- GaNiMnV (space group F$\bar{4}$3m): PBEsol+DMFT computed band gap E$_g$ 0.00 eV